1. YInGaN3, (100) slab, with a thickness of about 11 Å, orientation given in the ordered crystal's own axes: DFT-r2SCAN ionization energy 5.9 eV
2. La2PdO2(100) (I4/mmm), 3.9 Å slab: vdW-DF2 ionization energy 4.1 eV
3. BaAuSbTe3 (P21/m), (010) surface, 11.1 Å film: vdW-DF2 ionization energy 4.7 eV
4. caesium calcium iodide(10-10) (R-3c), 5.0 Å slab: DFT-HSE06 ionization energy 7.1 eV
5. Sr2GeNAs (P21/m), (010) surface, 7.9 Å film: DFT-r2SCAN ionization energy 2.9 eV
6. Fr5HF4(110) (I4/m), 13.7 Å slab: DFT-r2SCAN ionization energy 3.2 eV
7. Pb3SeTe2(100) (Pmmn), 4.5 Å slab: DFT-r2SCAN ionization energy 4.7 eV
8. MgLa2HfO6, (11-20) slab, thickness ~11 Å, Se replacing the outermost O atoms: SG4 ionization energy 6.7 eV